Crystal  Space group  Functional  Remark  Result
tetragonal Nb$_{5}$S$_{2}$  I4/mmm  r2SCAN+D4  -  elongation of the equilibrium morphology 1; flatness of the crystal's equilibrium form 5.82; fraction of the Wulff shape covered by the predominant {hkl} family 74 %; area-weighted mean surface energy from the Wulff construction 0.66 J/m²; E$_{f}$ of a 5 nm nanoparticle -0.529 eV atom⁻¹; sphericity of the equilibrium crystal shape 0.58
alpha-pentatantalum trisilicide  -  r²SCAN  -  elongation of the equilibrium morphology 1; flatness of the crystal's equilibrium form 1.18; fraction of the Wulff shape covered by the predominant {hkl} family 29 %; area-weighted mean surface energy from the Wulff construction 2.53 J/m²; E$_{f}$ of a 5 nm nanoparticle -0.307 eV atom⁻¹; sphericity of the equilibrium crystal shape 0.97
Nb3Zn2N  P4132  r²SCAN  -  elongation of the equilibrium morphology 1; flatness of the crystal's equilibrium form 1; area-weighted mean surface energy from the Wulff construction 2.47 J/m²; E$_{f}$ of a 5 nm nanoparticle -0.406 eV atom⁻¹; sphericity of the equilibrium crystal shape 0.98
tetragonal Cr$_{3}$MnGa$_{2}$  P4mm  r²SCAN  -  elongation of the equilibrium morphology 1.09; flatness of the crystal's equilibrium form 1; fraction of the Wulff shape covered by the predominant {hkl} family 47 %; area-weighted mean surface energy from the Wulff construction 1.454 J/m²; E$_{f}$ of a 5 nm nanoparticle 0.079 eV atom⁻¹; sphericity of the equilibrium crystal shape 0.91
ScNiGa  Pnma  r²SCAN  -  elongation of the equilibrium morphology 1.06; flatness of the crystal's equilibrium form 1.191; fraction of the Wulff shape covered by the predominant {hkl} family 32 %; area-weighted mean surface energy from the Wulff construction 1.53 J/m²; E$_{f}$ of a 5 nm nanoparticle -0.491 eV atom⁻¹; sphericity of the equilibrium crystal shape 0.94
Sc2ZnN  Cmcm  r²SCAN  -  elongation of the equilibrium morphology 1.11; flatness of the crystal's equilibrium form 1.02; fraction of the Wulff shape covered by the predominant {hkl} family 48 %; area-weighted mean surface energy from the Wulff construction 1.46 J/m²; E$_{f}$ of a 5 nm nanoparticle -1.054 eV atom⁻¹; sphericity of the equilibrium crystal shape 0.90
trigonal Co$_{2}$AlSi$_{2}$  P$\bar{3}$m1  r²SCAN  -  elongation of the equilibrium morphology 1.03; flatness of the crystal's equilibrium form 1; fraction of the Wulff shape covered by the predominant {hkl} family 39 %; area-weighted mean surface energy from the Wulff construction 1.83 J/m²; E$_{f}$ of a 5 nm nanoparticle -0.272 eV atom⁻¹; sphericity of the equilibrium crystal shape 0.92
Cr2TaO6  P42/mnm  r²SCAN  -  elongation of the equilibrium morphology 1.5; flatness of the crystal's equilibrium form 1; area-weighted mean surface energy from the Wulff construction 1.21 J/m²; E$_{f}$ of a 5 nm nanoparticle -2.504 eV atom⁻¹; contribution of {001} to the surface area of the equilibrium crystal shape (ECS) 2 %
tetragonal ZrV$_{2}$Ga$_{4}$  I4/mmm  r2SCAN+rVV10  -  elongation of the equilibrium morphology 1; flatness of the crystal's equilibrium form 1.18; fraction of the Wulff shape covered by the predominant {hkl} family 52 %; area-weighted mean surface energy from the Wulff construction 1.948 J/m²; E$_{f}$ of a 5 nm nanoparticle -0.280 eV atom⁻¹; sphericity of the equilibrium crystal shape 0.95
tetragonal Nb$_{3}$Ge$_{2}$  P4/mbm  r²SCAN  -  elongation of the equilibrium morphology 1; flatness of the crystal's equilibrium form 1; fraction of the Wulff shape covered by the predominant {hkl} family 54.1 %; area-weighted mean surface energy from the Wulff construction 1.78 J/m²; E$_{f}$ of a 5 nm nanoparticle -0.259 eV atom⁻¹; sphericity of the equilibrium crystal shape 0.95
tetragonal ScMgMo  P4/nmm  r²SCAN  -  elongation of the equilibrium morphology 1; flatness of the crystal's equilibrium form 1.79; fraction of the Wulff shape covered by the predominant {hkl} family 43 %; area-weighted mean surface energy from the Wulff construction 1.19 J/m²; E$_{f}$ of a 5 nm nanoparticle 0.179 eV atom⁻¹; sphericity of the equilibrium crystal shape 0.87
orthorhombic BaAg$_{2}$Te$_{2}$  Pnma  r2SCAN+rVV10  with most of the surface rearranged  elongation of the equilibrium morphology 1.1; flatness of the crystal's equilibrium form 1.083; fraction of the Wulff shape covered by the predominant {hkl} family 40 %; area-weighted mean surface energy from the Wulff construction 0.56 J/m²; E$_{f}$ of a 5 nm nanoparticle -0.784 eV atom⁻¹; sphericity of the equilibrium crystal shape 0.94
cubic Co$_{10}$GeB$_{3}$  Fm$\bar{3}$m  r²SCAN  with most of the surface rearranged  elongation of the equilibrium morphology 1; flatness of the crystal's equilibrium form 1; fraction of the Wulff shape covered by the predominant {hkl} family 42 %; area-weighted mean surface energy from the Wulff construction 2.281 J/m²; E$_{f}$ of a 5 nm nanoparticle 0.097 eV atom⁻¹; sphericity of the equilibrium crystal shape 0.97
chalcopyrite magnesium silicon arsenide  I$\bar{4}$2d  r2SCAN+rVV10  -  elongation of the equilibrium morphology 1; flatness of the crystal's equilibrium form 1.04; fraction of the Wulff shape covered by the predominant {hkl} family 56 %; area-weighted mean surface energy from the Wulff construction 0.88 J/m²; E$_{f}$ of a 5 nm nanoparticle -0.242 eV atom⁻¹; sphericity of the equilibrium crystal shape 0.922
La2ZnNiO6  R-3  r2SCAN+U  -  elongation of the equilibrium morphology 1; flatness of the crystal's equilibrium form 1.02; fraction of the Wulff shape covered by the predominant {hkl} family 44 %; area-weighted mean surface energy from the Wulff construction 1.31 J/m²; E$_{f}$ of a 5 nm nanoparticle -2.430 eV atom⁻¹; sphericity of the equilibrium crystal shape 0.93
tetragonal Zn$_{2}$SnSiP$_{4}$  I$\bar{4}$  r2SCAN+rVV10  -  elongation of the equilibrium morphology 1.07; flatness of the crystal's equilibrium form 1; fraction of the Wulff shape covered by the predominant {hkl} family 34 %; area-weighted mean surface energy from the Wulff construction 1.09 J/m²; E$_{f}$ of a 5 nm nanoparticle -0.149 eV atom⁻¹; sphericity of the equilibrium crystal shape 0.96
NbTeSe  R3m  r²SCAN  -  elongation of the equilibrium morphology 1; fraction of the Wulff shape covered by the predominant {hkl} family 76 %
monoclinic WO(SO$_{4}$)$_{2}$  P2$_{1}$/c  r2SCAN+rVV10  -  elongation of the equilibrium morphology 1.39; flatness of the crystal's equilibrium form 3.36; fraction of the Wulff shape covered by the predominant {hkl} family 45 %; area-weighted mean surface energy from the Wulff construction 0.26 J/m²; E$_{f}$ of a 5 nm nanoparticle -1.557 eV atom⁻¹
Hf5B6  Cmmm  r²SCAN  -  elongation of the equilibrium morphology 1.01; flatness of the crystal's equilibrium form 1.323; fraction of the Wulff shape covered by the predominant {hkl} family 44 %; area-weighted mean surface energy from the Wulff construction 2.56 J/m²; E$_{f}$ of a 5 nm nanoparticle -0.605 eV atom⁻¹; sphericity of the equilibrium crystal shape 0.91
monoclinic Zr$_{2}$Ni$_{4}$Zn$_{3}$  C2/m  r²SCAN  -  elongation of the equilibrium morphology 1.01; flatness of the crystal's equilibrium form 1.06; fraction of the Wulff shape covered by the predominant {hkl} family 18 %; area-weighted mean surface energy from the Wulff construction 1.83 J/m²; E$_{f}$ of a 5 nm nanoparticle -0.187 eV atom⁻¹; sphericity of the equilibrium crystal shape 0.96
monoclinic Mn$_{2}$RhSe$_{4}$  C2/m  r²SCAN  -  elongation of the equilibrium morphology 1.22; flatness of the crystal's equilibrium form 1.73; fraction of the Wulff shape covered by the predominant {hkl} family 42 %; area-weighted mean surface energy from the Wulff construction 0.37 J/m²; E$_{f}$ of a 5 nm nanoparticle -0.617 eV atom⁻¹; sphericity of the equilibrium crystal shape 0.801
orthorhombic Nb$_{2}$BN  Cmcm  r²SCAN  -  elongation of the equilibrium morphology 1.01; flatness of the crystal's equilibrium form 1.32; fraction of the Wulff shape covered by the predominant {hkl} family 52 %; area-weighted mean surface energy from the Wulff construction 2.12 J/m²; E$_{f}$ of a 5 nm nanoparticle -0.856 eV atom⁻¹
tetragonal Hf$_{2}$Ni$_{2}$Sn  P4$_{2}$/mnm  r²SCAN  -  elongation of the equilibrium morphology 1; flatness of the crystal's equilibrium form 1.032; fraction of the Wulff shape covered by the predominant {hkl} family 31 %; area-weighted mean surface energy from the Wulff construction 1.90 J/m²; E$_{f}$ of a 5 nm nanoparticle -0.335 eV atom⁻¹; sphericity of the equilibrium crystal shape 0.97
ZnCN2  I-42d  r²SCAN  -  elongation of the equilibrium morphology 2.83; flatness of the crystal's equilibrium form 1; fraction of the Wulff shape covered by the predominant {hkl} family 66 %; area-weighted mean surface energy from the Wulff construction 0.55 J/m²; E$_{f}$ of a 5 nm nanoparticle -0.078 eV atom⁻¹; sphericity of the equilibrium crystal shape 0.78